Formula; Space group; System; Functional; Remark; Result
TaNi4Al5; P4/mmm; (101) surface, 11.2 Å film; SevenNet-l3i5 (machine-learned potential); -; surface energy σ 2.0 J/m2
rhombohedral In1 Sb1 Sn1 Te4; R3m, No. 160; freestanding sheet, number of layers: 2; r²SCAN+rVV10; doubtful; IP 5.3 eV
Zr2TiNbN4; P-6m2; neutral N vacancy (7-fold site), 72-atom cell, from the pure elements; r²SCAN+D3(BJ); -; defect formation energy 3.2 eV
(11-20)-oriented trigonal Au2 Zn3 surface; P-3m1, No. 164; 8.6 Å thick layer; DFT-HSE06; -; work function φ 4.5 eV
trigonal Ca1 Mg2 S3; P-3m1, No. 164; neutral calcium vacancy, 24-atom host supercell; DFT-r2SCAN; -; "average outward movement of the atoms coordinating the defect site 0.036 angstrom; maximum displacement of a host atom from its unrelaxed position 0.058 angstrom"
Hf2VSe6; R-3; -; r²SCAN+D3(BJ)+SOC; -; "DOS within ~0.4 eV of E_F 0.449 states/eV per atom; largest atomic spin magnetic moment 1.556 Bohr magnetons; max. abs. orbital moment on a single atom 0.015 Bohr magnetons"
orthorhombic Mo1 Ta1 W2; Immm, No. 71; neutral tantalum vacancy, 36-atom supercell, referenced to the pure elements; PET-OMat-S (machine-learned potential); -; defect formation energy 4.4 eV
orthorhombic Na2 Pt1 S2; Immm, No. 71; -; PET-OMat-S+D3(BJ) (machine-learned potential); -; enthalpy of formation -0.9 eV/atom